Crystal  Space group  Case  Method  Result
Y2MgSn9  P4/mmm  119Sn Mössbauer spectrum  r2SCAN  mean IS (vs. CaSnO$_{3}$ or SnO$_{2}$) 2.57 mm/s
InBr$_{3}$  #148  -  r²SCAN+rVV10 shifted to the HSE06 gap  refractive index in the long-wavelength limit 2.01; electronic part of the relative permittivity (ε$_{el}$) 4.03; n(589 nm) 2.07; birefringence Δn at long wavelengths 0.022; optical birefringence at 589 nm 0.024; ν$_{d}$ 20
Zr$_{6}$PdN$_{4}$  #63  -  r2SCAN  theoretical bandgap energy 0.00 eV
CdZrWO6  P42nm  -  r2SCAN  energy above the convex hull 86 meV/atom; cohesive energy 6.08 eV/atom; volumetric mass density 7.05 g/cm³; ΔE$_{f}$ with SOC -2.539 eV/atom
Ag$_{2}$GeF$_{6}$  #14  -  r²SCAN shifted to the HSE06 gap  direct optical absorption onset E$_{onset}$ at 1 μm⁻¹ 4.73 eV; theoretical absorption edge offset above E$_{g}$ 0.76 eV; direct optical absorption onset E$_{onset}$ at 10 μm⁻¹ 6.86 eV; direct optical absorption coefficient α at λ = 589 nm 0.00 per μm; ideal solar conversion efficiency of a 0.5 micron thick PV cell without phonon-assisted absorption 0.0 %
MgBiO$_{3}$  #146  -  r2SCAN  splitting of the top two valence bands 1.34 eV
AuPtCa$_{4}$  #123  -  r2SCAN  product of resistivity and electron mean free path along the least favourable axis 25.3 ×10⁻¹⁶ Ω m²
Y4UP5  Immm  -  r2SCAN  plasma frequency 1.81 eV; Fermi velocity v$_{F}$ (rms) 4.11 ×10⁵ m/s; interconnect figure of merit ρλ 67.6 ×10⁻¹⁶ Ω m²; lowest free-carrier plasma energy 1.71 eV; highest plasma frequency ω$_{p}$ in any direction 1.97 eV; ρλ product along the best axis 49.9 ×10⁻¹⁶ Ω m²
CuMn2Fe3(PO4)6  P1  -  r²SCAN+U  m$_{h}$* (11° from b) 3.2 m_0; m$_{h}$ at 6° to the (001) plane normal 3.7 m_0; effective mass of holes in a direction inclined at 21° to [110] 19 m_0
TcBr$_{2}$  #12  -  HSE06  theoretical bandgap energy 2.08 eV
Al$_{2}$Ni$_{9}$Sb  #123  -  r2SCAN  atomic volume 11.5 Å³ per atom
PtCoLa$_{2}$  #38  -  r2SCAN  shortest Co–Pt distance 2.84 Å; shortest La–Co distance 2.97 Å